First-principles data

B3LYP-D4/C-PCM with no outer waters run on [NbF₆]⁻ in aqueous solution, octahedral structure, 2S + 1 = 1 finished: bond distance between Nb and F = 1.915 angstrom